Computed values

With GGA-PBE, we obtain for θ-CuGa2 (space group P4/mmm) (+0.5% uniaxial strain along [110]) a lattice constant a of 2.863 Å, a lattice constant c of 5.862 Å, a density of 7.014 g/cm³, a mean distance to the nearest neighbour of 2.563 Å, a shortest distance from Ga to its first shell of neighbours of 2.536 Å and a longest distance from Ga to its first shell of neighbours of 2.863 Å. In the lab, unstrained CuGa2 (tetragonal, P4/mmm) shows a = 2.83, c = 5.84 Å (3-atom cell).